Calculated properties

When the Ruddlesden-Popper form of Ca2TiO4 (stress-free, space group Pbca, the ideal Ruddlesden-Popper cell's axes a ≤ b) is calculated with DFT-LDA (remark: the same calculation in r2SCAN+rVV10 missed its lab check), the a-axis soft-mode frequency is 124 cm-1, the soft-mode wavenumber along b is 124 cm-1, the soft TO mode frequency for E ∥ c is 271 cm-1, the Δε_soft/ε_ion along a is 0.25, the soft-mode fraction of the ionic dielectric constant along b is 0.25 and the soft-mode fraction of the ionic dielectric constant along c is 0.13.

We ran GGA-PBEsol on perovskite YAlO3 (stress-free, space group Pnma, pseudocubic axes a ≤ b ≤ c) (remark: the same calculation in r2SCAN+rVV10 missed its lab check) and found that its a-axis soft-mode frequency is 221 cm-1, its soft-mode wavenumber along b is 231 cm-1, its soft TO mode frequency for E ∥ c is 231 cm-1, its Δε_soft/ε_ion along a is 0.63, its soft-mode fraction of the ionic dielectric constant along b is 0.32 and its soft-mode fraction of the ionic dielectric constant along c is 0.32.

We ran r2SCAN+rVV10 on rutile TiO2 ((001) film strained 50% of the way to the lattice of RhO2, space group P42/mnm, the ideal rutile cell's axes a ≤ b) (remark: this method missed its lab check; r2SCAN+rVV10 missed a lab check of how strain shifts anatase's soft mode; undoped rutile TiO2 comes out much too soft) and found that its a-axis soft-mode frequency is 135 cm-1, its soft-mode wavenumber along b is 135 cm-1, its soft TO mode frequency for E ∥ c is 128 cm-1, its Δε_soft/ε_ion along a is 0.97, its soft-mode fraction of the ionic dielectric constant along b is 0.97 and its soft-mode fraction of the ionic dielectric constant along c is 1.

When a TiO2/ZrO2 superlattice (anatase structure, (100) orientation) (2 and 1 cation planes in turn, stress-free, space group C2/m, the ideal anatase cell's axes) is calculated with DFT-LDA (remark: the same calculation in r2SCAN+rVV10 missed its lab check), the a-axis soft-mode frequency is 172 cm-1, the soft-mode wavenumber along b is 212 cm-1, the soft TO mode frequency for E ∥ c is 301 cm-1, the Δε_soft/ε_ion along a is 0.10, the soft-mode fraction of the ionic dielectric constant along b is 0.75 and the soft-mode fraction of the ionic dielectric constant along c is 0.61.

When rutile-type TiO2 with 2 substitutional Al on the Ti sublattice and 1 vacancy on the O sublattice per 16-formula-unit cell (lowest arrangement found, (100) film at -2% biaxial strain, space group Cm, the ideal rutile cell's axes) is calculated with DFT-LDA (remark: the same calculation in r2SCAN+rVV10 missed its lab check; the rutile cell can't hold a distortion that may lower it; r2SCAN+rVV10 missed a lab check of how strain shifts anatase's soft mode; undoped rutile TiO2 comes out much too soft), the a-axis soft-mode frequency is 92 cm-1, the soft-mode wavenumber along b is 92 cm-1, the soft TO mode frequency for E ∥ c is 95 cm-1, the Δε_soft/ε_ion along a is 0.35, the soft-mode fraction of the ionic dielectric constant along b is 0.26 and the soft-mode fraction of the ionic dielectric constant along c is 0.22.

We ran r2SCAN+rVV10 on a superlattice built from repeated rutile TiO2/SnO2 (100) bilayers (alternating 5 and 1 cation planes, zero stress, space group P2/m, ideal rutile axes) (remark: this method missed its lab check; the rutile cell can't hold a distortion that may lower it; functionals disagree on whether it's polar; undoped rutile TiO2 comes out much too soft) and found that its a-axis soft-mode frequency is 187 cm-1, its soft-mode wavenumber along b is 144 cm-1, its soft TO mode frequency for E ∥ c is 32 cm-1, its Δε_soft/ε_ion along a is 0.25, its soft-mode fraction of the ionic dielectric constant along b is 0.16 and its soft-mode fraction of the ionic dielectric constant along c is 0.85.

We ran r2SCAN+rVV10 on Ga/Sb co-substituted anatase TiO2 with 2 Ga and 2 Sb on the Ti sublattice per 8 f.u. (space group P2, fully optimized lattice, most stable atomic arrangement found, axes referred to ideal anatase with a ≤ b) (remark: this method missed its lab check) and found that its a-axis soft-mode frequency is 275 cm-1, its soft-mode wavenumber along b is 275 cm-1, its soft TO mode frequency for E ∥ c is 179 cm-1, its Δε_soft/ε_ion along a is 0.32, its soft-mode fraction of the ionic dielectric constant along b is 0.32 and its soft-mode fraction of the ionic dielectric constant along c is 0.18.

When anatase TiO2 with 2 Mg for Ti and 2 O vacancies in 8 formula units (lowest arrangement found, stress-free, space group P21, the ideal anatase cell's axes a ≤ b) is calculated with r2SCAN+rVV10 (remark: this method missed its lab check; the anatase cell is probably only metastable; the anatase cell is partly reconstructed), the a-axis soft-mode frequency is 427 cm-1, the soft-mode wavenumber along b is 170 cm-1, the soft TO mode frequency for E ∥ c is 75 cm-1, the Δε_soft/ε_ion along a is 0.15, the soft-mode fraction of the ionic dielectric constant along b is 0.12 and the soft-mode fraction of the ionic dielectric constant along c is 0.13.

When anatase-type TiO2 containing 1 oxygen vacancy and 1 Ti-site Be for every 12 formula units (most stable of the configurations considered, cell and ions relaxed without stress, Cm (No. 8), a ≤ b along the ideal anatase axes) is calculated with DFT-LDA (remark: the same calculation in r2SCAN+rVV10 missed its lab check), the a-axis soft-mode frequency is 98 cm-1, the soft-mode wavenumber along b is 298 cm-1, the soft TO mode frequency for E ∥ c is 358 cm-1, the Δε_soft/ε_ion along a is 0.14, the soft-mode fraction of the ionic dielectric constant along b is 0.14 and the soft-mode fraction of the ionic dielectric constant along c is 0.28.

We ran r2SCAN+rVV10 on rutile TiO2 ((100) film clamped to the lattice of IrO2, space group Pnn2, the ideal rutile cell's axes) (remark: this method missed its lab check; the cell is polar, so this may be a frozen ferroelectric's response; r2SCAN+rVV10 missed a lab check of how strain shifts anatase's soft mode; undoped rutile TiO2 comes out much too soft) and found that its a-axis soft-mode frequency is 175 cm-1, its soft-mode wavenumber along b is 177 cm-1, its soft TO mode frequency for E ∥ c is 253 cm-1, its Δε_soft/ε_ion along a is 0.85, its soft-mode fraction of the ionic dielectric constant along b is 0.84 and its soft-mode fraction of the ionic dielectric constant along c is 0.94.

We ran DFT-LDA on TiO2 (anatase, 16 f.u.) with Sc on 1 of the Ti sites and F on 1 of the O sites (most stable configuration found, fully relaxed cell, orthorhombic Pmm2, parent anatase axes with a ≤ b) (remark: the same calculation in r2SCAN+rVV10 missed its lab check) and found that its a-axis soft-mode frequency is 248 cm-1, its soft-mode wavenumber along b is 171 cm-1, its soft TO mode frequency for E ∥ c is 331 cm-1, its Δε_soft/ε_ion along a is 0.55, its soft-mode fraction of the ionic dielectric constant along b is 0.18 and its soft-mode fraction of the ionic dielectric constant along c is 0.38.

When the Ruddlesden-Popper phase Sr3Ti2O7 with 2 La-for-Sr and 2 Na-for-Sr substitutions per 2 formula units (lowest arrangement found, stress-free, space group Cc, the ideal Ruddlesden-Popper cell's axes a ≤ b) is calculated with DFT-LDA (remark: the same calculation in r2SCAN+rVV10 missed its lab check; the cell is polar, so this may be a frozen ferroelectric's response), the a-axis soft-mode frequency is 202 cm-1, the soft-mode wavenumber along b is 202 cm-1, the soft TO mode frequency for E ∥ c is 158 cm-1, the Δε_soft/ε_ion along a is 0.10, the soft-mode fraction of the ionic dielectric constant along b is 0.10 and the soft-mode fraction of the ionic dielectric constant along c is 0.14.